Compound	Space group	System	Method	Remark	Result
Te₄TiZr	P2/m, #10	-2% strain applied along the [001] axis	r2SCAN+D3(BJ)	doubtful	DOS within ~0.2 eV of E_F 0.302 states/eV per atom
In₄Sr	I4/mmm, #139	-	optB88-vdW	-	DOS within ~0.2 eV of E_F 0.291 states/eV per atom
Zr2NiPb	P21/m	on the lattice of Zr2NiGe	r2SCAN	-	DOS within ~0.2 eV of E_F 0.848 states/eV per atom
BaNi₂P₂	I4/mmm, #139	P = 4.5 GPa	HSE06	-	DOS within ~0.2 eV of E_F 0.482 states/eV per atom
Ru₂Sc₃Tl	P4/mmm, #123	-	PBEsol+SOC	-	DOS within ~0.2 eV of E_F 0.481 states/eV per atom
Ir₂Nb₃Ti₃	Pmm2, #25	-	HSE06	-	DOS within ~0.2 eV of E_F 0.639 states/eV per atom
CuMo₂Ti₂	I4/mmm, #139	-	rMS-RPBEl	-	DOS within ~0.2 eV of E_F 0.973 states/eV per atom
GaZr	P4/mmm, #123	-	HSE06	-	DOS within ~0.2 eV of E_F 0.518 states/eV per atom; average Fermi velocity 6.824 10⁵ m/s
Ga₂NiSe₄	P4̄2m, #111	-	r2SCAN	-	DOS within ~0.2 eV of E_F 0.212 states/eV per atom; spin polarization around the Fermi energy -92.91 %; maximum local spin moment 1.300 Bohr magnetons
Co₅Ir	C2/m, #12	-	LDA (VWN)	-	DOS within ~0.2 eV of E_F 1.409 states/eV per atom; spin polarization around the Fermi energy -31.91 %; maximum local spin moment 1.579 Bohr magnetons
TiHfZr2	P4/mmm	on the lattice of ScHfZr2	LDA	-	DOS within ~0.2 eV of E_F 1.724 states/eV per atom; average Fermi velocity 3.516 10⁵ m/s
MgRuY₂	P4/mmm, #123	-	LDA	-	DOS within ~0.2 eV of E_F 0.742 states/eV per atom; average Fermi velocity 3.278 10⁵ m/s
NiTi₃	P4/mmm, #123	-	LDA (VWN)	-	DOS within ~0.2 eV of E_F 1.123 states/eV per atom; average Fermi velocity 2.409 10⁵ m/s
C₄HfTi₂W	Pmmm, #47	-	optB88-vdW	-	DOS within ~0.2 eV of E_F 0.342 states/eV per atom
NZr	P6̄2m, #189	+2.4% biaxial strain in (0001), no Poisson relaxation	PBEsol	-	DOS within ~0.2 eV of E_F 0.694 states/eV per atom; elastic strain energy 23.20 meV/atom; half-trace of the in-plane stress tensor (compression negative) 11.45 GPa
V7Al	Cmmm	-	HSE06	-	DOS within ~0.2 eV of E_F 0.664 states/eV per atom
La2NiZnSi2	Pmm2	on the lattice of Y2NiZnSi2	r2SCAN	-	DOS within ~0.2 eV of E_F 0.591 states/eV per atom; intraband plasma frequency ω_p (isotropic average) 2.962 eV; direction-averaged resistivity scaling figure of merit (ρ_0λ) 19.78 10⁻¹⁶ Ω m²
AlAuHf	P6₃/mmc, #194	-	v2-sregTM	-	DOS within ~0.2 eV of E_F 0.711 states/eV per atom
CrMo₂O₆V	R3, #146	-	r2SCAN+rVV10	-	DOS within ~0.2 eV of E_F 0.436 states/eV per atom
La3AuGa2	P4/mmm	-2.25% biaxial strain in the (001) plane, other dimensions held	optPBE-vdW	-	DOS within ~0.2 eV of E_F 0.937 states/eV per atom; elastic strain energy 11.27 meV/atom; half-trace of the in-plane stress tensor (compression negative) -2.985 GPa
Ga₃LaSc₂	P4/mmm, #123	-0.8% isotropic strain within the (001) plane	PBEsol	-	DOS within ~0.2 eV of E_F 0.500 states/eV per atom; elastic strain energy 0.783 meV/atom; half-trace of the in-plane stress tensor (compression negative) -0.778 GPa
Y2La2ON3	Pm	-	HSE06	-	DOS within ~0.2 eV of E_F 0.164 states/eV per atom; shear modulus (VRH average) 93.48 GPa; Young's modulus (Voigt–Reuss–Hill average) 232.2 GPa; Poisson's ratio (Voigt–Reuss–Hill average) 0.242; aggregate compressional wave velocity V_P 6.426 km s⁻¹; speed of sound (shear waves, polycrystal) 3.749 km s⁻¹
A15 Cr₃Pt	Pm3̄n, #223	P = 6 GPa	LDA	-	DOS within ~0.2 eV of E_F 1.387 states/eV per atom
Ge₂Ta	P6₂22, #180	P = 5 GPa	HSE12s	-	DOS within ~0.2 eV of E_F 0.310 states/eV per atom